Simulation summary

Calculations on a C dopant on a P site in ordered CdGe0.5Si0.5P2 (space group I-4) (optimal growth conditions for forming the defect) with r²SCAN with HSE06 band edges yield a defect formation energy of the 0 charge state for EF at the valence band edge of 3.02 eV and a defect formation energy of the -1 charge state for EF at the valence band edge of 3.05 eV.
Calculations on interstitial H in tetragonal strontium stannate (optimal growth conditions for forming the defect) with r²SCAN with HSE06 band edges yield a defect formation energy of the +1 charge state for EF at the valence band edge of -1.77 eV and a defect formation energy of the 0 charge state for EF at the valence band edge of 1.70 eV.